Computed values

[PBEsol on r²SCAN+rVV10 geometries] 6-cation-layer unsupported (101) slab of anatase TiO2 (space group I41/amd), 2×1 cell, bare, doped with 2 Sm for Ti and 1 O vacancy per 39 Å² cell, dopants in the second cation layer (remark: the same calculation in r2SCAN+rVV10 missed its lab check): segregation energy from the film center, negative if favorable = -0.188 eV per Sm
[one-shot HSE06 on r²SCAN+rVV10 orbitals and geometries] t-Hf0.5Zr0.5O2 (101) slab in vacuum (P42/nmc, 6 cation layers), indexed on a 3.6 × 3.6 × 5.2 Å cell, Hf and Zr in alternate planes, bare, doped with 2 Sm for Hf and 1 O vacancy per 45 Å² cell, dopants in the second cation layer (remark: the same calculation in r2SCAN+rVV10 missed its lab check; the doped film is only metastable with the dopants in the middle; includes a rearrangement of a face with the dopants in the middle): segregation energy from the film center, negative if favorable = -0.523 eV per Sm